crystal & space group & case & theory & remark & result \\
\hline
LiBaP(11$\bar{2}$0) surface & P6$_3$/mmc & 11.2 Å slab & HSE & - & ionization energy 3.3 eV \\
Mg$_5$CdS$_6$ & C2/m & - & r²SCAN & - & volume per atom 18 A^3/atom \\
Ca$_3$Ni$_8$In & R3m & - & GGA-PBEsol & - & density of states within about 0.4 eV of the Fermi energy 0.874 states/eV per atom; Voigt–Reuss–Hill shear modulus 53.51 GPa; Hill Young's modulus E$_H$ 139.4 GPa; elastic stiffness constant C$_{11}$ 192.6 GPa; elastic stiffness constant C$_{12}$ 84.52 GPa; elastic stiffness constant C$_{13}$ 76.20 GPa \\
Cu$_6$InSn & P$\bar{6}$m2 & - & HISS & - & calculated VBM–CBM gap 0.0 eV \\
ordered AlP$_{0.125}$As$_{0.875}$ & R3 & substitutional Si on the P site, substitution level 1/4 & r²SCAN & - & a 9.827 Å; lattice parameter c 12.00 Å; ΔV$_{atom}$/V$_{atom}$ 0.182 % \\
L12 DyAl$_3$ & - & - & r2SCAN+SOC & - & density of states within about 0.2 eV of the Fermi energy 1.175 states/eV per atom; maximum spin magnetic moment on a single atom 4.587 μ_B; largest orbital moment magnitude on any atom 0.987 μ_B \\
Ca2RuNiGe2 & P-4m2 & neutral Ge-on-Ru antisite, 24-atom cell, from the pure elements & GGA-PBEsol & - & defect formation energy 0.4 eV \\
Ca$_3$Pd$_2$Ag(1 1 0) surface & P4/mmm & 5.0 Å slab & r²SCAN & - & calculated VBM–CBM gap 0.0 eV \\
PtAu$_3$ & P4/mmm & - & TM & doubtful: it includes the strain energy of another functional's geometry & formation energy per atom 0.0 eV atom⁻¹ \\
GaGe$_2$Bi(1 1 0) surface & I$\bar{4}$2d & 6.4 Å slab & r²SCAN & - & mean distance to the closest neighbouring atom 2.542 Å; height difference between the highest and lowest nuclei in the film 5.108 Å; smallest interatomic separation 2.460 Å \\
IrCoNiAl$_3$ & P3m1 & substitutional Ru on the Ni site, substitution level 1/6 & GGA-PBEsol & - & density of states within about 0.4 eV of the Fermi energy 0.487 states/eV per atom; spin polarization near E$_F$ 0.87 %; maximum spin magnetic moment on a single atom 0.342 μ_B \\
WC-type MoP & - & substitutional Ru on the Mo site, substitution level 1/27 & GGA-PBEsol & doubtful & substitutional energy 0.9 eV \\
ordered HfSe$_{1.4}$Te$_{0.6}$ & Cm & neutral Te vacancy (site 1 of 3), supercell size: 30 atoms, reference: pure elements & HSE06+D3(BJ) & doubtful: it includes the strain energy of another functional's geometry & defect formation energy 3.8 eV \\
W3Ga & Pm-3n & Zn substituting for Ga, 1 in 8 & r²SCAN & - & density of states within about 0.4 eV of the Fermi energy 0.346 states/eV per atom \\
Mg$_2$CdHg$_4$Te$_7$ & R3m & neutral Hg vacancy (site 4 of 4), supercell size: 42 atoms, reference: pure elements & r²SCAN & - & defect formation energy 2.0 eV \\
Ni$_2$Ge$_3$O$_8$(1 1 0) surface & C2/m & 14.6 Å slab & vdW-DF2 & - & ionization energy 6.4 eV \\
A15 V$_3$Pd & Pm$\bar{3}$n & substitutional Sn on the vanadium site, substitution level 1/24 & HSE & - & substitutional energy -0.2 eV \\
Pt$_5$NiGe$_3$(0 1 0) surface & Amm2 & 11.5 Å slab & WC & - & vacuum work function 5.0 eV \\
Ca$_2$Au$_2$Al & C2/c & - & GGA-PBEsol & - & volume per atom 23 A^3/atom \\
In3Al2PAs4 & Imm2 & (100) surface, 8.3 Å film & r2SCAN+D3(BJ) & - & electron affinity 4.0 eV \\
YSc$_2$InN$_4$ & Cmmm & - & HSE & - & calculated largest energy gap near the Fermi level 1.820 eV; calculated occupied-unoccupied gap 1.820 eV \\
V$_4$Mo$_3$(0001) surface & R$\bar{3}$m & 6.2 Å slab & r2SCAN+SOC & - & vacuum work function 3.8 eV \\
NbAs$_2$ & C2/m & substitutional Cr on the Nb site, 10% Cr substitution & TM & - & M$_{tot}$ per cell 1 μ_B; maximum spin magnetic moment on a single atom 1.690 μ_B \\
CsInBr3 & P-1 & - & HSE & - & volume per atom 46 A^3/atom \\